Simulation summary

| Formula | Symmetry | System | Theory | Remark | Density of states within about 0.4 eV of the Fermi level [states/eV per atom] |
|---|---|---|---|---|---|
| PbSi5C3Ge3 | P3m1 | - | PBEsol | - | 0.282 |
| Li2NbBiO6 | R3 | R3 chemical order, 40% hetero-pairs | PBE | doubtful | 0.280 |